| Formula | Symmetry | Functional | Result |
|---|---|---|---|
| ZnAl2P4 | Pna2_1, No. 33 | hybrid DFT (HSE06) | theoretical band gap 2.36 eV |
| CsTa(PO4)2 | R-3 | G₀W₀@r2SCAN | smallest vertical quasi-particle gap at the G₀W₀ level with an r²SCAN reference 6.89 eV; ΔE_g (direct minus fundamental, G0W0 from r²SCAN) 0.08 eV |
| Sb2SiO5 | P21/c | DFT (r2SCAN) | magnetic moment per atom 0.00 μB/atom |
| AuPbBi | F-43m, No. 216 | DFT (r2SCAN) | magnetic moment per atom 0.00 μB/atom |